Computed values

Y$_2$Mn$_{12}$P$_7$ (P-6)
functional: r²SCAN
formation energy per atom: -0.76 eV/atom

Ho2Cu2In (P4/mbm)
functional: r²SCAN
formation energy per atom: -0.46 eV/atom

La$_2$Co$_2$SnC (Immm)
functional: r²SCAN
formation energy per atom: -0.37 eV/atom

V4P3 (C2/m)
functional: r²SCAN
formation energy per atom: -0.92 eV/atom

MgCd(AsO4)F (C2/c)
functional: r²SCAN
formation energy per atom: -2.13 eV/atom

Ti$_6$Ga$_2$O (Fm-3m)
functional: r²SCAN
formation energy per atom: -0.95 eV/atom

YInGa$_2$Br$_6$ (R3)
functional: r²SCAN+rVV10
formation energy per atom: -1.16 eV/atom

BiTiS2 (P2/c)
functional: r²SCAN
formation energy per atom: -1.09 eV/atom

BaAg2Si2 (P4/nmm)
functional: r²SCAN
formation energy per atom: -0.16 eV/atom

Ba$_3$Zn$_2$In (P4/mmm)
functional: r²SCAN
formation energy per atom: -0.28 eV/atom

Li$_2$DyTmSe$_4$ (P2/m)
functional: r²SCAN
formation energy per atom: -1.96 eV/atom

BaCuBi (P-6m2)
functional: r²SCAN+rVV10
formation energy per atom: -0.66 eV/atom

Ba10SrCa6 (C2/m)
functional: r²SCAN
formation energy per atom: 0.04 eV/atom

HfCoNiGa (F-43m)
functional: r²SCAN
formation energy per atom: -0.51 eV/atom

YZn6Ga6 (Immm)
functional: r²SCAN
formation energy per atom: -0.12 eV/atom

Zr2Pt2SnGe (Pm)
functional: r²SCAN
formation energy per atom: -1.12 eV/atom